Computed values

Within transition-state theory on r2SCAN+rVV10 (no better than guessing on published processes), the initial uptake of MoCl5 after the inhibitor acetic acid (100 Pa; a full layer wherever it stays) on bare W(110) vs. amorphous Si3N4, NH2 and NH densities 4.3 and 4.3 nm⁻² (partial pressure of the precursor: 10 Pa) (remark: this method missed its lab check on sticking probabilities; first steps on ideal surfaces, not a film's selectivity; one patch of a glass that a learned potential made; the limits are for a further step that takes 1 s or no time; the slab has a lower form; this approach missed its lab check on selectivity; uptake on Si3N4 is rough; uptake on W(110) may be too low) is found to have a lower limit of log10 of the uptake rate on W(110) over that on Si3N4 (250 °C) of -14.7 and a upper limit of log10 of the uptake rate on W(110) over that on Si3N4 (250 °C) of 2.2.